Simulation summary

crystal	space group	case	functional	remark	result
ScAuS2	R-3m, No. 166	-	a photodiode's simulation (drift-diffusion, with HSE06's gap and AMSET on r2SCAN's bands)	-	photodiode 3 dB bandwidth 4.81 GHz; bandwidth-efficiency product (BEP) 4.81 GHz; saturation photocurrent density 255.1 A/cm²; quantum efficiency η at λ = 355 nm 100 %
Ag2GeS3	Cmc21, No. 36	-	a photodiode's simulation (drift-diffusion, with HSE06's gap and AMSET on r2SCAN's bands)	-	photodiode 3 dB bandwidth 8.37 GHz; bandwidth-efficiency product (BEP) 8.37 GHz; saturation photocurrent density 480.6 A/cm²; quantum efficiency η at λ = 355 nm 100 %
magnesium orthotellurate (Mg3TeO6)	R-3, No. 148	-	a photodiode's simulation (drift-diffusion, with HSE06's gap and AMSET on r2SCAN's bands)	-	photodiode 3 dB bandwidth 7.58 GHz; bandwidth-efficiency product (BEP) 7.58 GHz; saturation photocurrent density 546.8 A/cm²; quantum efficiency η at λ = 193 nm 100 %
Cd4MgTeS4	I-4, No. 82	wavelength: 670, thickness: 2500, diameter: 30, bias: 5, gap: HSE06, bands: semilocal	a photodiode's simulation (drift-diffusion, with HSE06's gap and AMSET on r2SCAN's bands)	for evenly absorbed light, since the calculation absorbs none	photodiode 3 dB bandwidth 1.04 GHz; saturation photocurrent density 154.0 A/cm²
BiCaNaF6	P3, No. 143	-	a photodiode's simulation (drift-diffusion, with HSE06's gap and AMSET on r2SCAN's bands)	for evenly absorbed light, since the calculation absorbs none	photodiode 3 dB bandwidth 0.50 GHz; saturation photocurrent density 303.9 A/cm²
Sc4C3	I-43d, No. 220	-	a photodiode's simulation (drift-diffusion, with HSE06's gap and carriers and r2SCAN+rVV10's spectrum)	-	photodiode 3 dB bandwidth 48.44 GHz; bandwidth-efficiency product (BEP) 48.34 GHz; saturation photocurrent density 30032.3 A/cm²; quantum efficiency η at λ = 850 nm 100 %
PbBiO2I	I4mm	-	a photodiode's simulation (drift-diffusion, with HSE06's gap and AMSET on r2SCAN's bands)	-	photodiode 3 dB bandwidth 2.94 GHz; bandwidth-efficiency product (BEP) 2.93 GHz; saturation photocurrent density 1365.0 A/cm²
GaDy3O6	Cmc21, No. 36	-	a photodiode's simulation (drift-diffusion, with HSE06's gap and AMSET on r2SCAN's bands)	-	photodiode 3 dB bandwidth 9.57 GHz; bandwidth-efficiency product (BEP) 9.49 GHz; saturation photocurrent density 2266.2 A/cm²; quantum efficiency η at λ = 213 nm 99 %
In2Ag2TeS3	C2, No. 5	-	a photodiode's simulation (drift-diffusion, with HSE06's gap and carriers and r2SCAN+rVV10's spectrum)	-	photodiode 3 dB bandwidth 12.73 GHz; bandwidth-efficiency product (BEP) 2.93 GHz; saturation photocurrent density 3399.5 A/cm²
Al3BC3	P63/mmc	-	a photodiode's simulation (drift-diffusion, with HSE06's gap and AMSET on r2SCAN's bands)	for evenly absorbed light, since the calculation absorbs none	photodiode 3 dB bandwidth 3.19 GHz; saturation photocurrent density 883.7 A/cm²
copper aluminum disulfide (CuAlS2)	R-3m, No. 166	wavelength: 250, thickness: 2000, diameter: 50, bias: 3, gap: HSE06, bands: semilocal	a photodiode's simulation (drift-diffusion, with HSE06's gap and AMSET on r2SCAN's bands)	-	photodiode 3 dB bandwidth 8.85 GHz; quantum efficiency η at λ = 250 nm 100 %; bandwidth-efficiency product (BEP) 8.85 GHz; saturation photocurrent density 393.8 A/cm²
Ag2ZnSiTe4	I-4	-	a photodiode's simulation (drift-diffusion, with HSE06's gap and AMSET on r2SCAN's bands)	-	photodiode 3 dB bandwidth 60.85 GHz; bandwidth-efficiency product (BEP) 55.90 GHz; saturation photocurrent density 13593.3 A/cm²; quantum efficiency η at λ = 630 nm 92 %
AlHg2CuS4	I-4, No. 82	wavelength: 940, thickness: 600, diameter: 5, bias: 1.2, gap: HSE06, bands: hse06, shift: -0.11	a photodiode's simulation (drift-diffusion from r2SCAN and HSE06, with an input set by hand)	with an input set by hand	photodiode 3 dB bandwidth 5.62 GHz; quantum efficiency η at λ = 940 nm 71 %; bandwidth-efficiency product (BEP) 4.00 GHz; saturation photocurrent density 2952.9 A/cm²
BaAlBO4	R3	wavelength: 430, thickness: 400, diameter: 20, bias: 0.8, gap: HSE06, bands: semilocal	a photodiode's simulation (drift-diffusion, with HSE06's gap and AMSET on r2SCAN's bands)	for evenly absorbed light, since the calculation absorbs none	photodiode 3 dB bandwidth 5.34 GHz; saturation photocurrent density 3772.9 A/cm²
AlYSe3	Pnma, No. 62	wavelength: 193, thickness: 2000, diameter: 80, bias: 5, gap: HSE06, bands: semilocal	a photodiode's simulation (drift-diffusion, with HSE06's gap and AMSET on r2SCAN's bands)	-	photodiode 3 dB bandwidth 2.42 GHz; quantum efficiency η at λ = 193 nm 100 %; bandwidth-efficiency product (BEP) 2.42 GHz; saturation photocurrent density 182.4 A/cm²
BiLi3O4	Pnma, No. 62	-	a photodiode's simulation (drift-diffusion, with HSE06's gap and AMSET on r2SCAN's bands)	-	photodiode 3 dB bandwidth 3.02 GHz; bandwidth-efficiency product (BEP) 3.02 GHz; saturation photocurrent density 114.1 A/cm²; quantum efficiency η at λ = 248 nm 100 %
Bi2Si3O9	P63/m, No. 176	-	a photodiode's simulation (drift-diffusion, with HSE06's gap and AMSET on r2SCAN's bands)	-	photodiode 3 dB bandwidth 0.70 GHz; bandwidth-efficiency product (BEP) 0.70 GHz; saturation photocurrent density 62.4 A/cm²; quantum efficiency η at λ = 193 nm 100 %
Sc2Ba3O5Br2	I4/mmm, No. 139	-	a photodiode's simulation (drift-diffusion, with HSE06's gap and AMSET on r2SCAN's bands)	-	photodiode 3 dB bandwidth 2.52 GHz; bandwidth-efficiency product (BEP) 2.52 GHz; saturation photocurrent density 356.7 A/cm²; quantum efficiency η at λ = 193 nm 100 %
GaGeO3	Cc, No. 9	wavelength: 193, thickness: 2000, diameter: 50, bias: 3, gap: HSE06, bands: semilocal	a photodiode's simulation (drift-diffusion, with HSE06's gap and AMSET on r2SCAN's bands)	-	photodiode 3 dB bandwidth 0.32 GHz; quantum efficiency η at λ = 193 nm 100 %; bandwidth-efficiency product (BEP) 0.32 GHz; saturation photocurrent density 22.7 A/cm²
hexaindium heptasulfide (In6S7)	P21/m, No. 11	-	a photodiode's simulation (drift-diffusion, with HSE06's gap and carriers and r2SCAN+rVV10's spectrum)	-	photodiode 3 dB bandwidth 9.62 GHz; bandwidth-efficiency product (BEP) 6.27 GHz; saturation photocurrent density 6567.4 A/cm²
magnesium orthovanadate (Mg3V2O8)	Cmce, No. 64	-	a photodiode's simulation (drift-diffusion, with HSE06's gap and AMSET on r2SCAN's bands)	for evenly absorbed light, since the calculation absorbs none	photodiode 3 dB bandwidth 0.50 GHz; saturation photocurrent density 140.9 A/cm²
AlZn2AgTe4	I-42m, No. 121	-	a photodiode's simulation (drift-diffusion, with HSE06's gap and AMSET on r2SCAN's bands)	-	photodiode 3 dB bandwidth 14.65 GHz; bandwidth-efficiency product (BEP) 14.65 GHz; saturation photocurrent density 657.5 A/cm²; quantum efficiency η at λ = 355 nm 100 %
AlCa2O3Br	P4/nmm, No. 129	-	a photodiode's simulation (drift-diffusion, with HSE06's gap and AMSET on r2SCAN's bands)	-	photodiode 3 dB bandwidth 1.30 GHz; bandwidth-efficiency product (BEP) 1.17 GHz; saturation photocurrent density 322.3 A/cm²; quantum efficiency η at λ = 193 nm 90 %
BiYCaSrO6	P-1, No. 2	-	a photodiode's simulation (drift-diffusion, with HSE06's gap and AMSET on r2SCAN's bands)	for evenly absorbed light, since the calculation absorbs none	photodiode 3 dB bandwidth 0.22 GHz; saturation photocurrent density 112.8 A/cm²
LuYO3	P63/mmc	-	a photodiode's simulation (drift-diffusion, with HSE06's gap and AMSET on r2SCAN's bands)	for evenly absorbed light, since the calculation absorbs none	photodiode 3 dB bandwidth 2.03 GHz; saturation photocurrent density 1524.4 A/cm²
GaInAg2Te2Se2	C2, No. 5	-	a photodiode's simulation (drift-diffusion, with HSE06's gap and AMSET on r2SCAN's bands)	-	photodiode 3 dB bandwidth 21.14 GHz; bandwidth-efficiency product (BEP) 21.13 GHz; saturation photocurrent density 1660.5 A/cm²; quantum efficiency η at λ = 780 nm 100 %
Ca7SiN6	Pbcn	-	a photodiode's simulation (drift-diffusion, with HSE06's gap and AMSET on r2SCAN's bands)	-	photodiode 3 dB bandwidth 3.41 GHz; bandwidth-efficiency product (BEP) 3.41 GHz; saturation photocurrent density 378.1 A/cm²; quantum efficiency η at λ = 355 nm 100 %
CuCa2LiN2	P42/mnm, No. 136	-	a photodiode's simulation (drift-diffusion, with HSE06's gap and AMSET on r2SCAN's bands)	-	photodiode 3 dB bandwidth 1.27 GHz; bandwidth-efficiency product (BEP) 1.27 GHz; saturation photocurrent density 81.3 A/cm²; quantum efficiency η at λ = 355 nm 100 %
ZnMg2Te3	Cc, No. 9	wavelength: 355, thickness: 2000, diameter: 80, bias: 5, gap: HSE06, bands: semilocal, hole mobility: 270	a photodiode's simulation (drift-diffusion from r2SCAN+rVV10 and HSE06, with an input set by hand)	with an input set by hand	photodiode 3 dB bandwidth 10.37 GHz; quantum efficiency η at λ = 355 nm 100 %; bandwidth-efficiency product (BEP) 10.37 GHz; saturation photocurrent density 580.0 A/cm²
NbTe4Br	P-1, No. 2	wavelength: 355, thickness: 2000, diameter: 50, bias: 3, gap: HSE06, bands: semilocal	a photodiode's simulation (drift-diffusion, with HSE06's gap and AMSET on r2SCAN's bands)	-	photodiode 3 dB bandwidth 0.76 GHz; quantum efficiency η at λ = 355 nm 100 %; bandwidth-efficiency product (BEP) 0.76 GHz; saturation photocurrent density 66.3 A/cm²
AgCd2BO4	I-42m	-	a photodiode's simulation (drift-diffusion, with HSE06's gap and AMSET on r2SCAN's bands)	-	photodiode 3 dB bandwidth 3.89 GHz; bandwidth-efficiency product (BEP) 3.89 GHz; saturation photocurrent density 203.2 A/cm²; quantum efficiency η at λ = 355 nm 100 %
PbBi2Se4	R-3m	wavelength: 1000, thickness: 2500, diameter: 30, bias: 5, gap: HSE06, bands: semilocal	a photodiode's simulation (drift-diffusion, with HSE06's gap and AMSET on r2SCAN's bands)	-	photodiode 3 dB bandwidth 9.09 GHz; quantum efficiency η at λ = 1000 nm 100 %; bandwidth-efficiency product (BEP) 9.09 GHz; saturation photocurrent density 2466.2 A/cm²